Calculated properties

| Formula | Space group | Case | Functional | Median mean free path Λ of thermal energy carriers [nm] | Median vg (heat carriers) [km/s] | Median τ of heat-carrying phonons [ps] |
|---|---|---|---|---|---|---|
| RbBe2P3O10 | C2/c | at 300 K | r²SCAN | 5.6 | 2.3 | 2.6 |
| BiRuO4 | C2/c | at 300 kelvin | r²SCAN | 15 | 2.1 | 9.4 |
| Ba2ZnIrO6 | Fm-3m | at 600 kelvin | r²SCAN | 8.3 | 2.6 | 3.2 |
| Na6WP4 | P63mc | at 300 kelvin | r²SCAN | 29 | 2.3 | 11 |
| La2CuTiS5 | Cmc21 | at 600 K | r²SCAN | 20 | 2.6 | 7.2 |
| TaOI2 | C2/m | at 600 kelvin | r2SCAN+rVV10 | 16 | 2.8 | 6.7 |
| Sr4SeS3 | P4/mmm | at 600 K | r2SCAN+rVV10 | 19 | 2.5 | 8.0 |
| TaOBr3 (tantalum oxytribromide) | C2/m | at 300 kelvin | r2SCAN+rVV10 | 11 | 4.8 | 2.6 |
| Cs4ZrO4 | P21/c | at 300 kelvin | r2SCAN+rVV10 | 7.2 | 1.3 | 5.5 |
| BN | P-6m2 | at 300 K | r2SCAN+rVV10 | 82 | 11 | 6.8 |
| cubic boron arsenide | F-43m | at 300 kelvin | r²SCAN | 1300 | 3.6 | 260 |
| LaGaOS2 | Pca21 | at 600 K | r²SCAN | 19 | 2.4 | 7.5 |